First-principles data

Compound; Space group; System; Method; Result
RbMo₃Te₃; #176; -; PBEsol, harmonic; "lowest zone-centre optic phonon wavenumber calculated with PBEsol (negative when imaginary) 37 cm⁻¹; ω_max(Γ) (PBEsol, no NAC) 272 cm⁻¹; lowest cell-doubling zone-boundary phonon frequency from PBEsol (imaginary frequencies given as negative) 18 cm⁻¹; PBEsol frequency of the most unstable phonon mode (negative, or 0 if no mode is unstable) 0 cm⁻¹; PBEsol highest phonon frequency ω_max 282 cm⁻¹; average phonon frequency (PBEsol) 145 cm⁻¹"
LaNi₃Si₂; #191; element: La; PBEsol, harmonic; "lowest zone-centre optic phonon wavenumber calculated with PBEsol (negative when imaginary) 28 cm⁻¹; ω_max(Γ) (PBEsol, no NAC) 359 cm⁻¹; lowest cell-doubling zone-boundary phonon frequency from PBEsol (imaginary frequencies given as negative) -32 cm⁻¹; PBEsol frequency of the most unstable phonon mode (negative, or 0 if no mode is unstable) -32 cm⁻¹; PBEsol highest phonon frequency ω_max 388 cm⁻¹"
Ba2Fe(CN)6; P-3; -; PBEsol, harmonic; "lowest zone-centre optic phonon wavenumber calculated with PBEsol (negative when imaginary) 72 cm⁻¹; ω_max(Γ) (PBEsol, no NAC) 2103 cm⁻¹; lowest cell-doubling zone-boundary phonon frequency from PBEsol (imaginary frequencies given as negative) 52 cm⁻¹; PBEsol frequency of the most unstable phonon mode (negative, or 0 if no mode is unstable) 0 cm⁻¹; PBEsol highest phonon frequency ω_max 2103 cm⁻¹; average phonon frequency (PBEsol) 535 cm⁻¹"
Na₃VO₄·3H₂O; #146; -; PBEsol, harmonic; "lowest zone-centre optic phonon wavenumber calculated with PBEsol (negative when imaginary) 118 cm⁻¹; ω_max(Γ) (PBEsol, no NAC) 3103 cm⁻¹; lowest cell-doubling zone-boundary phonon frequency from PBEsol (imaginary frequencies given as negative) 71 cm⁻¹; PBEsol highest phonon frequency ω_max 3125 cm⁻¹; average phonon frequency (PBEsol) 792 cm⁻¹; ratio of upper to lower edge frequency of the lowest phonon band gap (PBEsol, 1 if no gap) 1.04"
Tl₃InCl₆; #2; -; PBEsol, harmonic; "lowest zone-centre optic phonon wavenumber calculated with PBEsol (negative when imaginary) 19 cm⁻¹; ω_max(Γ) (PBEsol, no NAC) 258 cm⁻¹; lowest cell-doubling zone-boundary phonon frequency from PBEsol (imaginary frequencies given as negative) -13 cm⁻¹; PBEsol frequency of the most unstable phonon mode (negative, or 0 if no mode is unstable) -13 cm⁻¹; PBEsol highest phonon frequency ω_max 270 cm⁻¹"
Li₄NbS₂Cl₃; #187; -; PBEsol, harmonic; "lowest zone-centre optic phonon wavenumber calculated with PBEsol (negative when imaginary) 30 cm⁻¹; ω_max(Γ) (PBEsol, no NAC) 467 cm⁻¹; lowest cell-doubling zone-boundary phonon frequency from PBEsol (imaginary frequencies given as negative) 14 cm⁻¹; PBEsol frequency of the most unstable phonon mode (negative, or 0 if no mode is unstable) 0 cm⁻¹; PBEsol highest phonon frequency ω_max 467 cm⁻¹; average phonon frequency (PBEsol) 241 cm⁻¹"
KLiBe2H6; C2; -; PBEsol, harmonic; "lowest zone-centre optic phonon wavenumber calculated with PBEsol (negative when imaginary) 157 cm⁻¹; ω_max(Γ) (PBEsol, no NAC) 1913 cm⁻¹; lowest cell-doubling zone-boundary phonon frequency from PBEsol (imaginary frequencies given as negative) 59 cm⁻¹; PBEsol highest phonon frequency ω_max 1955 cm⁻¹; average phonon frequency (PBEsol) 773 cm⁻¹; ratio of upper to lower edge frequency of the lowest phonon band gap (PBEsol, 1 if no gap) 1.02"
LuPaO₄; #141; -; PBEsol, harmonic; "lowest zone-centre optic phonon wavenumber calculated with PBEsol (negative when imaginary) 110 cm⁻¹; ω_max(Γ) (PBEsol, no NAC) 663 cm⁻¹; lowest cell-doubling zone-boundary phonon frequency from PBEsol (imaginary frequencies given as negative) 72 cm⁻¹; PBEsol frequency of the most unstable phonon mode (negative, or 0 if no mode is unstable) 0 cm⁻¹; PBEsol highest phonon frequency ω_max 663 cm⁻¹; average phonon frequency (PBEsol) 320 cm⁻¹"
Tm₆AuSiN₂; #225; -; PBEsol, harmonic; "lowest zone-centre optic phonon wavenumber calculated with PBEsol (negative when imaginary) -41 cm⁻¹; ω_max(Γ) (PBEsol, no NAC) 494 cm⁻¹; lowest cell-doubling zone-boundary phonon frequency from PBEsol (imaginary frequencies given as negative) -38 cm⁻¹; PBEsol frequency of the most unstable phonon mode (negative, or 0 if no mode is unstable) -41 cm⁻¹; PBEsol highest phonon frequency ω_max 519 cm⁻¹"
Na₃VO₄; #31; -; PBEsol, harmonic; "lowest zone-centre optic phonon wavenumber calculated with PBEsol (negative when imaginary) 88 cm⁻¹; ω_max(Γ) (PBEsol, no NAC) 832 cm⁻¹; lowest cell-doubling zone-boundary phonon frequency from PBEsol (imaginary frequencies given as negative) 44 cm⁻¹; PBEsol frequency of the most unstable phonon mode (negative, or 0 if no mode is unstable) 0 cm⁻¹; PBEsol highest phonon frequency ω_max 887 cm⁻¹; average phonon frequency (PBEsol) 330 cm⁻¹"
TcAl₂; #63; -; PBEsol, harmonic; "lowest zone-centre optic phonon wavenumber calculated with PBEsol (negative when imaginary) 154 cm⁻¹; ω_max(Γ) (PBEsol, no NAC) 447 cm⁻¹; lowest cell-doubling zone-boundary phonon frequency from PBEsol (imaginary frequencies given as negative) -56 cm⁻¹; PBEsol frequency of the most unstable phonon mode (negative, or 0 if no mode is unstable) -56 cm⁻¹; PBEsol highest phonon frequency ω_max 471 cm⁻¹"
SrP₂N₄; #40; -; PBEsol, harmonic; "lowest zone-centre optic phonon wavenumber calculated with PBEsol (negative when imaginary) 57 cm⁻¹; ω_max(Γ) (PBEsol, no NAC) 1177 cm⁻¹; lowest cell-doubling zone-boundary phonon frequency from PBEsol (imaginary frequencies given as negative) 45 cm⁻¹; PBEsol highest phonon frequency ω_max 1200 cm⁻¹; average phonon frequency (PBEsol) 531 cm⁻¹; ratio of upper to lower edge frequency of the lowest phonon band gap (PBEsol, 1 if no gap) 1.16"
LiIO₄; #13; -; PBEsol, harmonic; "lowest zone-centre optic phonon wavenumber calculated with PBEsol (negative when imaginary) 115 cm⁻¹; ω_max(Γ) (PBEsol, no NAC) 823 cm⁻¹; lowest cell-doubling zone-boundary phonon frequency from PBEsol (imaginary frequencies given as negative) 52 cm⁻¹; PBEsol frequency of the most unstable phonon mode (negative, or 0 if no mode is unstable) 0 cm⁻¹; PBEsol highest phonon frequency ω_max 848 cm⁻¹; average phonon frequency (PBEsol) 380 cm⁻¹"
LiNiH3; Pm-3m; -; PBEsol, harmonic; "lowest zone-centre optic phonon wavenumber calculated with PBEsol (negative when imaginary) 235 cm⁻¹; ω_max(Γ) (PBEsol, no NAC) 1769 cm⁻¹; lowest cell-doubling zone-boundary phonon frequency from PBEsol (imaginary frequencies given as negative) 130 cm⁻¹; PBEsol frequency of the most unstable phonon mode (negative, or 0 if no mode is unstable) 0 cm⁻¹; PBEsol highest phonon frequency ω_max 1863 cm⁻¹; average phonon frequency (PBEsol) 676 cm⁻¹"
ordered Cs₀.₅Li₁.₅CdSe₂; #119; -; PBEsol, harmonic; "lowest zone-centre optic phonon wavenumber calculated with PBEsol (negative when imaginary) 31 cm⁻¹; ω_max(Γ) (PBEsol, no NAC) 371 cm⁻¹; lowest cell-doubling zone-boundary phonon frequency from PBEsol (imaginary frequencies given as negative) 19 cm⁻¹; PBEsol highest phonon frequency ω_max 375 cm⁻¹; average phonon frequency (PBEsol) 161 cm⁻¹; ratio of upper to lower edge frequency of the lowest phonon band gap (PBEsol, 1 if no gap) 1.08"
Li₂TiN₂; #164; -; PBEsol, harmonic; "lowest zone-centre optic phonon wavenumber calculated with PBEsol (negative when imaginary) 147 cm⁻¹; ω_max(Γ) (PBEsol, no NAC) 687 cm⁻¹; lowest cell-doubling zone-boundary phonon frequency from PBEsol (imaginary frequencies given as negative) -117 cm⁻¹; PBEsol frequency of the most unstable phonon mode (negative, or 0 if no mode is unstable) -117 cm⁻¹; PBEsol highest phonon frequency ω_max 729 cm⁻¹"
K₃CuC₄; #72; -; PBEsol, harmonic; "lowest zone-centre optic phonon wavenumber calculated with PBEsol (negative when imaginary) 32 cm⁻¹; ω_max(Γ) (PBEsol, no NAC) 1891 cm⁻¹; lowest cell-doubling zone-boundary phonon frequency from PBEsol (imaginary frequencies given as negative) 14 cm⁻¹; PBEsol frequency of the most unstable phonon mode (negative, or 0 if no mode is unstable) 0 cm⁻¹; PBEsol highest phonon frequency ω_max 1891 cm⁻¹; average phonon frequency (PBEsol) 335 cm⁻¹"
Ra₂AcBiO₆; #225; -; PBEsol, harmonic; "lowest zone-centre optic phonon wavenumber calculated with PBEsol (negative when imaginary) -126 cm⁻¹; ω_max(Γ) (PBEsol, no NAC) 655 cm⁻¹; lowest cell-doubling zone-boundary phonon frequency from PBEsol (imaginary frequencies given as negative) -109 cm⁻¹; PBEsol frequency of the most unstable phonon mode (negative, or 0 if no mode is unstable) -126 cm⁻¹; PBEsol highest phonon frequency ω_max 661 cm⁻¹"
Li₄Ba₃Cu₂S₆; #139; element: Cu; PBEsol, harmonic; "lowest zone-centre optic phonon wavenumber calculated with PBEsol (negative when imaginary) 39 cm⁻¹; ω_max(Γ) (PBEsol, no NAC) 478 cm⁻¹; lowest cell-doubling zone-boundary phonon frequency from PBEsol (imaginary frequencies given as negative) 20 cm⁻¹; PBEsol frequency of the most unstable phonon mode (negative, or 0 if no mode is unstable) 0 cm⁻¹; PBEsol highest phonon frequency ω_max 486 cm⁻¹; average phonon frequency (PBEsol) 211 cm⁻¹"
MgFeSiO4; Imma; element: Si; PBEsol, harmonic; "lowest zone-centre optic phonon wavenumber calculated with PBEsol (negative when imaginary) 153 cm⁻¹; ω_max(Γ) (PBEsol, no NAC) 809 cm⁻¹; lowest cell-doubling zone-boundary phonon frequency from PBEsol (imaginary frequencies given as negative) 129 cm⁻¹; PBEsol frequency of the most unstable phonon mode (negative, or 0 if no mode is unstable) 0 cm⁻¹; PBEsol highest phonon frequency ω_max 866 cm⁻¹; average phonon frequency (PBEsol) 420 cm⁻¹"
paraelectric BaAl₂O₄; -; -; PBEsol, harmonic; "lowest zone-centre optic phonon wavenumber calculated with PBEsol (negative when imaginary) 41 cm⁻¹; ω_max(Γ) (PBEsol, no NAC) 956 cm⁻¹; lowest cell-doubling zone-boundary phonon frequency from PBEsol (imaginary frequencies given as negative) -76 cm⁻¹; PBEsol frequency of the most unstable phonon mode (negative, or 0 if no mode is unstable) -76 cm⁻¹; PBEsol highest phonon frequency ω_max 965 cm⁻¹"
DyRh₄In₃; #229; -; PBEsol, harmonic; "lowest zone-centre optic phonon wavenumber calculated with PBEsol (negative when imaginary) 72 cm⁻¹; ω_max(Γ) (PBEsol, no NAC) 197 cm⁻¹; lowest cell-doubling zone-boundary phonon frequency from PBEsol (imaginary frequencies given as negative) 64 cm⁻¹; PBEsol frequency of the most unstable phonon mode (negative, or 0 if no mode is unstable) 0 cm⁻¹; PBEsol highest phonon frequency ω_max 197 cm⁻¹; average phonon frequency (PBEsol) 134 cm⁻¹"
ThPtGe; #186; -; PBEsol, harmonic; "lowest zone-centre optic phonon wavenumber calculated with PBEsol (negative when imaginary) 74 cm⁻¹; ω_max(Γ) (PBEsol, no NAC) 217 cm⁻¹; lowest cell-doubling zone-boundary phonon frequency from PBEsol (imaginary frequencies given as negative) 38 cm⁻¹; PBEsol frequency of the most unstable phonon mode (negative, or 0 if no mode is unstable) 0 cm⁻¹; PBEsol highest phonon frequency ω_max 237 cm⁻¹; average phonon frequency (PBEsol) 118 cm⁻¹"
ordered SrHf₀.₅Zr₀.₅O₃; #225; -; PBEsol, harmonic; "lowest zone-centre optic phonon wavenumber calculated with PBEsol (negative when imaginary) -179 cm⁻¹; ω_max(Γ) (PBEsol, no NAC) 858 cm⁻¹; lowest cell-doubling zone-boundary phonon frequency from PBEsol (imaginary frequencies given as negative) -167 cm⁻¹; PBEsol frequency of the most unstable phonon mode (negative, or 0 if no mode is unstable) -179 cm⁻¹; PBEsol highest phonon frequency ω_max 858 cm⁻¹"